Calculated properties

When Co7Pt (Fm-3m) (+3% biaxial strain in the (001) plane) is calculated with DFT-r2SCAN (remark: doubtful), the ΔE vs. the undeformed cell is 11.52 meV per atom.
When Ta2W4Mo (R-3m) (-2.4% uniaxial strain along [0001]) is calculated with PET-OMat-S (machine-learned potential), the ΔE vs. the undeformed cell is 8.029 meV per atom and the applied uniaxial stress (σ > 0 for tension) is -6.712 GPa.
When Hg2GeTe4 (I-4) (-1% biaxial strain in the (100) plane) is calculated with MACE-MPA-0 (machine-learned potential), the ΔE vs. the undeformed cell is 0.625 meV per atom and the direction-averaged in-plane stress σip (positive for tension) is -0.287 GPa.
When cubic barium disilicide (+1.2% biaxial strain in the (001) plane) is calculated with SG4, the ΔE vs. the undeformed cell is 1.976 meV per atom and the direction-averaged in-plane stress σip (positive for tension) is 1.113 GPa.
We ran MACE-MPA-0 (machine-learned potential) on CsPbInCl6 (P312) (+1.5% biaxial strain in the (0001) plane) and found that its ΔE vs. the undeformed cell is 1.522 meV per atom and its direction-averaged in-plane stress σip (positive for tension) is 0.409 GPa.
When AuBiTe (C2/c) (+2.4% biaxial strain in the (001) plane, other dimensions held) is calculated with DFT-r2SCAN, the ΔE vs. the undeformed cell is 7.309 meV per atom and the direction-averaged in-plane stress σip (positive for tension) is 1.503 GPa.
When ZrS2I2 (P-1) (+0.5% biaxial strain in the (001) plane) is calculated with rev-vdW-DF2, the ΔE vs. the undeformed cell is 0.247 meV per atom and the direction-averaged in-plane stress σip (positive for tension) is 0.308 GPa.
We ran Stillinger-Weber (force field) on Cd4HgS4Te (Cm) (+1.6% biaxial strain in the (001) plane, other dimensions held) and found that its ΔE vs. the undeformed cell is 5.527 meV per atom and its direction-averaged in-plane stress σip (positive for tension) is 2.028 GPa.